Task: estimate the MACE-MPA-0 (machine-learned potential) result for NdBiSbO4I [I4/mmm].
Answer: formation energy from the elements -2.04 eV per atom

Q: What does r²SCAN give for S2TeZn3 [P63mc, No. 186]?
A: The formation energy from the elements is -0.77 eV per atom.